First-principles data

According to HSE, an O vacancy decorated with 2 H atoms in the interfacial region of orthorhombic Hf0.5Zr0.5O2(100) on amorphous SiO2 (at a depth of 0.6 Å in amorphous SiO2 from interface 1) (remark: one site in one model; a metastable level; this method missed its lab check) has an E_t − E_V (+2/+1, o-Hf0.5Zr0.5O2) of 4.78 eV and an E_t − E_V (+1/0, o-Hf0.5Zr0.5O2) of 3.11 eV.
According to HSE, a single oxygen vacancy near the interface between (100)-oriented orthorhombic Hf0.5Zr0.5O2 and the amorphous Al2O3 beneath it (4.6 Å from interface 2 on the o-Hf0.5Zr0.5O2 side, site with 1 Hf and 2 Zr neighbours) (remark: one site in one model; a metastable level; this method missed its lab check) has an E_t − E_V (0/-1, o-Hf0.5Zr0.5O2) of 5.21 eV, a (0/-1) charge transition level relative to the o-Hf0.5Zr0.5O2 CBM, measured downward of 0.36 eV, a (0/-1) charge transition level above the VBM of amorphous Al2O3 of 4.64 eV, a (0/-1) charge transition level below the CBM of amorphous Al2O3 of 0.80 eV, an E_t − E_V (-1/-2, o-Hf0.5Zr0.5O2) of 5.06 eV and a (-1/-2) charge transition level relative to the o-Hf0.5Zr0.5O2 CBM, measured downward of 0.50 eV.